Calculated properties

the third transition state in the aqueous cleavage of the Si-O bond of Si(OH)F2-OH by HF2⁻, 3 further explicit waters, etchant at 1 mol/L, associative path; at this point: Si-O breaks and H transfer; B3LYP-D4/C-PCM; Si-O bond distance (bond to the leaving group) 2.516 Å; magnitude of the unstable-mode frequency 88 cm^-1